| formula | space group | system | method | remark | result | observed |
|---|---|---|---|---|---|---|
| Li4CdO3 | R-3m, #166 | neutral point defect V_O, O-rich growth conditions | DFT (r2SCAN) | - | energy of formation 4.61 eV | - |
| (211)-oriented Ta3Ga2 surface | P4/mbm, #127 | - | DFT (r2SCAN) | - | r2SCAN molecular adsorption energy of N2 -2.22 eV | - |
| ZnRhB4C16N16 | C2/m, #12 | - | r2SCAN+rVV10 | the magnetic order is undecided | net spin moment 0.03 μB per atom | - |
| U4Ir7Ge6 | Im-3m, #229 | - | DFT (r2SCAN) | - | theoretical density 15.18 g cm⁻³; energy above the lowest-energy combination of other phases -17 meV/atom; cohesive energy 6.28 eV atom⁻¹; DOS at EF 0.64 per eV per atom | - |
| ZrTiN2 | P4/mmm | - | DFT (r2SCAN) | - | net spin moment 0.00 μB per atom | - |
| (001)-oriented Ba3Al2Si2 surface | Immm, #71 | - | DFT (r2SCAN) | - | r2SCAN molecular adsorption energy of N2 -0.32 eV | - |
| (100)-oriented CaPd4Ge2 surface | P4_2/mnm, #136 | - | DFT (r2SCAN) | - | E_vac − EF 3.26 eV | - |
| La3HgO | Imma, #74 | - | r2SCAN+rVV10 | - | rigidity modulus 29 GPa; Young's modulus 76 GPa | - |
| MnFe8 | R-3 | - | DFT (r2SCAN) | the magnetic order is undecided | site magnetic moment (max.) 3.43 Bohr magnetons; spontaneous magnetization 2.66 T; Fermi-level spin polarization magnitude 68 %; energy by which FM order is favored over the best competing order 0.9 meV per magnetic atom | - |
| Er4Sb3Se | R-3m | (01-15) surface | r2SCAN+rVV10 | - | surface energy per unit area 0.92 J/m² | - |
| CrTa3Se6 | P6_322, #182 | - | DFT (r2SCAN) | - | theoretical density 8.78 g cm⁻³; energy above the lowest-energy combination of other phases -1 meV/atom; cohesive energy 5.18 eV atom⁻¹; DOS at EF 0.29 per eV per atom | - |
| AgZn2F5 | Cmcm, #63 | - | hybrid DFT (HSE06) | - | theoretical minimum direct band gap 3.41 eV | - |
| perovskite-type LuRh3B | - | point defect H_i | DFT (r2SCAN) | - | binding energy of an extra hydrogen atom to the host lattice 0.14 eV; volume change on inserting one H atom 2.0 Å³ | - |
| PrNiZn | P-62m, #189 | - | DFT (r2SCAN) | - | V/N 19.3 Å3/atom | - |
| β′-Mg9Si5 | - | - | r2SCAN+rVV10 | - | compression modulus 63 GPa | - |
| Fe3IrSi4 | R3 | - | DFT (r2SCAN) | the magnetic order is undecided | site magnetic moment (max.) 1.62 Bohr magnetons; spontaneous magnetization 0.00 T; Fermi-level spin polarization magnitude 0.00 %; energy by which FM order is favored over the best competing order -4 meV per magnetic atom | - |
| Ga2SiSe | I-42d, #122 | point defect P_i | the study of a defect (r2SCAN, against HSE06's band edges) | - | defect formation energy (DFE) with EF at the center of the band gap, under defect-favoring growth conditions 3.61 eV; interstitial E_f at EF = Eg/2 (elemental chemical potential) 2.56 eV | - |
| La3Pd5Si | Imma | - | r2SCAN+rVV10 | - | V/N 20.7 Å3/atom | - |
| Rb2AgVS4 | Fddd | - | r2SCAN+rVV10 | - | compression modulus 21 GPa | - |
| PbCuAsO4 | P-1 | - | hybrid DFT (HSE06) | - | theoretical minimum direct band gap 3.48 eV; theoretical energy gap including spin-orbit interaction 3.04 eV | - |
| CoSn3Ge8Te12 | P1, #1 | - | r2SCAN+rVV10 | - | net spin moment 0.00 μB per atom | - |
| (11-21)-oriented GdNiZn surface | P-62m, #189 | - | RPBE | - | RPBE adsorption energy of H -0.55 eV | - |
| Ba2RuO3 | Immm | - | r2SCAN+rVV10 | - | theoretical density 6.78 g cm⁻³; energy above the lowest-energy combination of other phases 95 meV/atom; cohesive energy 5.51 eV atom⁻¹ | - |
| Sb2Te2S | R-3m, #166 | - | r2SCAN+rVV10 | - | theoretical density 5.88 g cm⁻³; energy above the lowest-energy combination of other phases 2 meV/atom; cohesive energy 2.92 eV atom⁻¹ | - |
| Nb2MoCr | Immm, #71 | - | DFT (r2SCAN) | - | enthalpy of formation 0.12 eV atom⁻¹ | - |
| Ca4Ta2O9 | P-3c1, #165 | - | DFT (r2SCAN) | - | theoretical density 5.48 g cm⁻³; energy above the lowest-energy combination of other phases 16 meV/atom; cohesive energy 6.65 eV atom⁻¹ | - |
| (10-12)-oriented Ti5Sn3 surface | P6_3/mcm, #193 | - | DFT (r2SCAN) | - | surface energy per unit area 1.48 J/m² | - |
| Nb4AlC3 MAX phase | - | NM calculation | DFT (r2SCAN) | - | V/N 13.0 Å3/atom | - |
| Zr3Ni3Sb4 | I-43d, #220 | - | DFT (r2SCAN) | - | compression modulus 128 GPa | - |
| Be2Si2As3P | C2, #5 | - | hybrid DFT (HSE06) | - | theoretical minimum direct band gap 1.67 eV | - |
| silicon dioxide (SiO2) | I-42d, #122 | (100) face | r2SCAN+rVV10 | - | ionization energy 8.64 eV | SiO2 (amorphous): ionisation energy 9.4 eV |
| Ti6ZnSn | P-6m2, #187 | - | DFT (r2SCAN) | - | theoretical density 5.70 g cm⁻³; energy above the lowest-energy combination of other phases 30 meV/atom; cohesive energy 4.31 eV atom⁻¹; DOS at EF 0.44 per eV per atom | - |